According to PET-MAD-S 1.6 (machine-learned potential), HfNb2 [Cmmm] has an isotropic shear modulus μ (Hill approximation) of 24.96 GPa, an isotropic Young's modulus in the Voigt–Reuss–Hill (VRH) scheme of 69.74 GPa, a νH of 0.397, a polycrystalline longitudinal sound velocity of 3.759 km/s, a polycrystalline transverse sound velocity of 1.552 km/s and a Debye temperature ΘD from the average sound velocity of 194.4 K.
At the r2SCAN+D3(BJ) level, ordered WSe0.75S0.75Te0.5 [No. 1] shows a ρ of 8.791 g/cm3, a mean nearest-neighbour (NN) spacing of 2.491 Å, an a of 6.604 Å, a cell length b of 6.605 Å, a cell length c of 6.891 Å and an average distance from S to its 3 nearest neighbors of 2.418 Å.
According to GGA-PBEsol, LaAuAs [No. 156] has an a of 4.386 Å, a cell length c of 4.154 Å, a ρ of 9.858 g/cm3 and a mean nearest-neighbour (NN) spacing of 2.759 Å.
At the WC level, BaAl2Sn3 [No. 191] shows a theoretical E_gap of 0.00 eV.
At the HSE level, WSnS2Te2 [No. 5] shows a theoretical minimum direct band gap of 1.868 eV and a directional harmonic mean hole mass ⟨1/mh*⟩⁻¹ of 0.479 m0.
At the DFT-LDA level, MoW3 [P4/mmm] shows an electronic density of states near the Fermi level (within about 0.2 eV) of 0.504 states/eV per atom and an average vF of 5.560 10⁵ m/s.
At the PET-OMAD-S (machine-learned potential) level, ordered PbS0.5Se0.5 [No. 166] (remark: without LO-TO splitting) shows a highest-frequency Γ mode without LO–TO splitting of 179 cm-1.
At the GGA-PBEsol level, AgNa2LaI6 [No. 146] shows a theoretical E_gap of 2.57 eV.